Computed values

Zr5YO12 (P1) by r2SCAN → formation energy -3.58 eV per atom
MnIn2F6 (P-1) by r²SCANh → formation energy -2.69 eV per atom
Mg8V5O16 (Cm) by r²SCAN+U → formation energy -2.76 eV per atom
calcium magnesium oxide (R-3m) by r2SCAN → formation energy -3.00 eV per atom
Tl2WO4 (P-3m1) by r²SCAN+rVV10 → formation energy -1.75 eV per atom [measured: Tl2WO4 (phase not stated): formation enthalpy -1159 kJ/mol, or -1.716 eV/atom (298 K)]
RaSr3Zr4O12 (P4/mmm) by r²SCANh → formation energy -3.56 eV per atom
BiSc2Se (R-3m) by r2SCAN → formation energy -1.29 eV per atom
Co5FeMn6 (Immm) by r2SCAN → formation energy -0.09 eV per atom
Sr3Ge2O7 (I4/mmm) by r²SCANh → formation energy -2.58 eV per atom
AuPd4B (C2/c) by r2SCAN → formation energy -0.23 eV per atom
Tl8S3Cl2 (C2/m) by r²SCAN+rVV10 → formation energy -0.61 eV per atom
CuYBaS3 (Cmcm) by HSE06 → formation energy -1.94 eV per atom
Ca3SrSiN4 (I41/a) by HSE06 → formation energy -0.99 eV per atom
As4Se3 (Pnma) by HSE06+D3 → formation energy -0.03 eV per atom
Pb2P3O10 (Cm) by r2SCAN → formation energy -2.04 eV per atom
Zr2HfSe6 (P-3m1) by rev-vdW-DF2 → formation energy -1.36 eV per atom